We ran GGA-PBEsol on a substitutional tin impurity at the cadmium site (SnCd) in stannite-type CdCu$_2$GeTe$_4$ (1 in every 5 substituted) and found that its calculated max. energy gap near E$_F$ is 0.269 eV and its calculated occupied-unoccupied gap is 0.269 eV. We ran r²SCAN on In2GaBP4 (Pm) and found that its calculated max. energy gap near E$_F$ is 0.491 eV and its calculated occupied-unoccupied gap is 0.491 eV.